Within DFT-r2SCAN, Sr3GeN3 (R-3) is found to have a density of 4.73 g/cm³, an energy above competing phases of -2 meV/atom and a cohesive energy of 4.18 eV/atom.
Within DFT-r2SCAN, RuGe2 (No. 12) is found to have a density of 8.75 g/cm³, an energy above competing phases of 46 meV/atom, a cohesive energy of 4.90 eV/atom and a states at Fermi level of 0.16 per eV per atom.